DFT results

We ran ωB97M-V/C-PCM//B3LYP-D4 on the aqueous reaction of water with the AlN model cluster Al(OH)2(H2O)-NHAl(OH)2(H2O) that breaks the Al–N bond (hydrolysis in pure water, 3 additional explicit water molecules) (remark: this method missed its lab check; the change with temperature is unreliable; the metal has fewer neighbors than in many solids, so may react far more easily than its film; the metal may hold too few waters; ωB97M-V's barriers on metals are below measured ones; forms with a further bridge, which can be much lower, were left out) and found that its log10 of the Eyring rate constant per bond (s⁻¹) in pure water at 80 °C is 5.4 and its log10 of the Eyring rate constant per bond (s⁻¹) in pure water at 160 °C is 6.2.